compound & symmetry & method & remark & enthalpy of mixing ΔH$_{mix}$ from the R-3m end members Sc$_{4}$Ir$_{2}$CoNi and Al$_{4}$Ir$_{2}$CoNi [meV per atom] \\
\hline
Al$_{5}$Co$_{2}$Ir$_{4}$Ni$_{2}$Sc$_{3}$ & Pm & SevenNet-0 (machine-learned potential) & doubtful & -38.85 \\